compound, method, most stable charge with Fermi level in mid gap [e], highest stable charge [e], lowest stable charge [e]
B interstitial within a freestanding 2H-MoSe2 monolayer, dielectric-dependent range-separated hybrid r2SCAN, 0.00, 1, -1